Computed values

* aqueous [Mo(C4H3O6)(OH)(H2O)2], octahedral, triplet, ligand bound by 1 alcohol O and 2 carboxyl O, protonated at alcohol O; ligand, in any protonation state: L-tartrate: B3LYP-D4/C-PCM with no outer waters bond length from Mo to the ligand's alcohol O 1.901 Å, d_min(Mo–O_carboxyl) 2.059 Å, largest distance from Mo to a coordinated carboxyl O atom 2.118 Å, Mo–OOH distance 1.905 Å, d(Mo–OH2) 2.175 Å